DFT results

LiTlSe2 (I-42d), (110) surface, 6.3 Å film by vdW-DF3-opt1 → IP 5.87 eV